Simulation summary

SCAN predicts that L10 CoPt (remark: doubtful: it includes the strain energy of another functional's geometry) has an E_f of -0.25 eV/atom.

LDA (VWN) predicts that Zr3Si3N8 [R-3m] has a calculated E_gap of 0.96 eV.